crystal; case; method; remark; result
InAlAs (In content 87.5%)/InGaP (In content 93.75%) interface, coherently strained to (001)-oriented In0.9375Ga0.0625P; -; HSE06 + spin-orbit coupling; -; "CBM of In0.9375Ga0.0625P relative to In0.875Al0.125As 0.295 eV; VBM of In0.875Al0.125As relative to In0.9375Ga0.0625P 0.511 eV; calculated band gap of In0.875Al0.125As 0.606 eV; calculated band gap of In0.9375Ga0.0625P 1.412 eV"
GaSb/InAs0.875Sb0.125 on InAs(001); -; HSE06 + spin-orbit coupling; -; "CBM of InAs0.875Sb0.125 relative to GaSb -0.896 eV; VBM of GaSb relative to InAs0.875Sb0.125 0.422 eV; calculated band gap of GaSb 0.610 eV; calculated band gap of InAs0.875Sb0.125 0.136 eV"
orthorhombic antiperovskite Sr3SiO (010) on an α-CdP2 (010) substrate; -; r2SCAN+rVV10 with HSE06 band edges; -; "VBM of Sr3SiO relative to CdP2 0.69 eV; CBM of Sr3SiO relative to CdP2 -0.74 eV"
boron sitting on gallium or indium sites where the In0.25Ga0.75As layer meets the underlying GaAs(001); 1.56·10¹⁴ at./cm²; DFT (r2SCAN); -; "E(Ga site, bulk In0.25Ga0.75As) − E(main interface site) 0.08 eV; E(In site, bulk In0.25Ga0.75As) − E(main interface site) 0.00 eV"
amorphous Ta0.7Si0.3O2.35 on monolayer MoS2; -; DFT (r2SCAN); "a learned potential made the glass; this method failed its lab check"; "dielectric layer mass density 5.440 g/cm3; electronic dielectric constant of the gate insulator 3.288"
Al2O3 with a HfSn metal gate; -; r2SCAN with HSE06 band edges; "a learned potential made the glass; doubtful"; hole barrier height 4.416 eV
tetragonal AgGaS2 (101) on a tetragonal CuAlSe2 (101) substrate; -; r2SCAN+rVV10; not checked against measurements; "VBM of AgGaS2 relative to CuAlSe2 -0.76 eV; CBM of AgGaS2 relative to CuAlSe2 -0.70 eV"
tetragonal CaO2 (001) covered by cubic Cu3Au (100); -; r2SCAN+rVV10 with HSE06 band edges; this method failed a lab check: a barrier's change between two metals on one substrate; "electron barrier height 3.25 eV; hole barrier height 1.86 eV"
R-3m Sr3V2O8(0001) on P-4m2 AlInP2(100) [zincblende (110)]; -; r2SCAN+rVV10 with HSE06 band edges; -; "VBM of Sr3V2O8 relative to AlInP2 -2.44 eV; CBM of Sr3V2O8 relative to AlInP2 0.60 eV"
Zr3Au on diamond(001); -; r2SCAN with HSE06 band edges; this method failed its lab check; "electron barrier height 4.08 eV; hole barrier height 1.22 eV"
Pm-3m PrMg(110) on P4/mcc TaTe4(100); -; r2SCAN+rVV10; -; "work of separation 1.96 J/m²; shortest distance across the interface 2.70 Å; work function of PrMg minus that of TaTe4 -1.47 eV"
Ruddlesden-Popper Ca3Ti2O7 (100) covered by bcc Ta (100); -; r2SCAN+rVV10 with HSE06 band edges; this method failed a lab check: a barrier's change between two metals on one substrate; "electron barrier height 0.23 eV; hole barrier height 3.81 eV"
I4/mmm TiH2(101) on Fm-3m LaS(100); -; r2SCAN+rVV10; -; "work of separation 1.14 J/m²; shortest distance across the interface 2.36 Å; work function of TiH2 minus that of LaS 2.04 eV"
CoSi2 on top of Si (100), with Au segregated at the interface; -; r2SCAN with HSE06 band edges; this method failed its lab check; "electron barrier height 0.61 eV; hole barrier height 0.50 eV"
film of hexagonal Ti (10-10) on monoclinic YTaO4 (010); -; r2SCAN+rVV10; this method failed a lab check: work of separation; work of separation 2.16 J/m²
TiO2 (100) (P4_2/mnm) covered by fluorite-type NiSi2 (110); -; r2SCAN+rVV10 with HSE06 band edges; this method failed a lab check: a barrier's change between two metals on one substrate; "electron barrier height 0.47 eV; hole barrier height 2.90 eV"